Simulation summary

[DFT-HSE06] monoclinic BaCCl₂N₂Sr (Cm, No. 8): theoretical Eg = 5.25 eV
[DFT-r2SCAN] orthorhombic Ca₂Sn (Pnma, No. 62): Vzz at the Sn nucleus = 2.20 ×10²¹ V/m², (Vxx − Vyy)/Vzz at the Sn site = 0.49
[DFT-r2SCAN] monoclinic As₂S₃Sc₆Sn (C2/m, No. 12): volume-specific absorption cross-section σ_abs/V of a small sphere in H₂O (400–700 nm) = 18 μm²/μm³, volume-specific absorption cross-section σ_abs/V of a small sphere in H₂O (700–1350 nm) = 11 μm²/μm³
[DFT-r2SCAN] tetragonal Ag₂BeGeSe₄ (I4̄, No. 82): bulk modulus K = 59 GPa
[DFT-r2SCAN] orthorhombic Ag₂GdSe₄Tb (Cmm2, No. 35): effective mass of holes in the c direction = 0.58 mₑ, hole effective mass along a = 0.62 mₑ, hole effective mass along b = 0.64 mₑ
[DFT-r2SCAN] NiPtAu2 (P4mm): N_3d(EF) of Ni in states/(eV·Ni atom) = 1.32, N_5d(EF) of Pt in states/(eV·Pt atom) = 0.75, N_5d(EF) of Au in states/(eV·Au atom) = 0.12
[DFT-r2SCAN] monoclinic AgSe (C2/c, No. 15): Vzz at the Ag nucleus = -8.22 ×10²¹ V/m², (Vxx − Vyy)/Vzz at the Ag site = 0.82, Vzz at the Se nucleus = 12.3 ×10²¹ V/m², (Vxx − Vyy)/Vzz at the Se site = 0.18
[DFT-r2SCAN] Ti8Ni3Ru (P4/mmm), 99Ru Mössbauer spectrum: Ru isomer shift δ (vs. Ru metal) = 0.07 mm/s, quadrupole coupling eQV_zz at the Ru site = 0.11 mm/s, Vzz at the Ru nucleus = 1.43 ×10²¹ V/m², (Vxx − Vyy)/Vzz at the Ru site = 0.00
[DFT-r2SCAN] cubic Ag₃AuSSe (I2₁3, No. 199): bandgap pressure coefficient αP = 30.4 meV/GPa, theoretical V(dE_g/dV) = -1.82 eV, theoretical aV (lowest direct gap) = -1.82 eV, modulus of hydrostatic compression = 59.9 GPa
[r2SCAN+U] monoclinic Cu₃O₄Ti (C2/m, No. 12): K/μ = 2.92, speed of sound (longitudinal) = 5.44 km/s, transverse speed of sound = 2.64 km/s, average sound velocity = 2.96 km/s, Debye temperature (ΘD) = 387 K, κph,min = 1.1 W m⁻¹ K⁻¹
[DFT-r2SCAN] monoclinic As₂GePSc₄ (P2/m, No. 10): minimum Sc–P interatomic distance = 2.69 angstrom, minimum Sc–As interatomic distance = 2.70 angstrom, minimum Sc–Ge interatomic distance = 2.74 angstrom
[DFT-r2SCAN] tetragonal AuLa₂Pt₃Sb₄ (P4̄m2, No. 115): Fermi-level density of states = 0.28 per eV per atom